Within HSE06, the (0 0 1) LaCoO$_3$ surface (space group Pnma, No. 62) (8.1-Å-thick slab) is found to have a max. atomic spin moment m$_s$ of 1.888 μ_B.
BaCoS2O8 (space group R-3) was studied in WC, where its max. atomic spin moment m$_s$ equals 2.568 μ_B.